| Crystal | Space group | System | Functional | Remark | Result |
|---|---|---|---|---|---|
| Zr3N2 | Immm | neutral Zr vacancy (site 1 of 2), 35-atom cell | r2SCAN | - | density of states within about 0.4 eV of the Fermi energy 0.430 states/eV per atom |
| Ti2RuAl3 | P63/mmc | - | PBEsol | - | stiffness matrix element C33 285.3 GPa; stiffness matrix element C44 105.6 GPa; VRH Poisson's ratio 0.240; longitudinal wave velocity of the polycrystalline aggregate 7.349 km s⁻¹; aggregate shear-wave velocity VS 4.298 km s⁻¹; Debye temperature (elastic) 572.4 K |
| tetragonal AlZn5Ag2 | #139 | neutral zinc-site vacancy (next to 4 Ag and 8 Zn), relative to the pure elements, supercell of 32 atoms | r2SCAN | - | ΔEf 0.19 eV |
| cubic Zn2TiMg(110) surface | #225 | d_slab = 4.5 Å | HSE06 | doubtful: it includes the strain energy of another functional's geometry | surface energy γ 1.10 J/m^2 |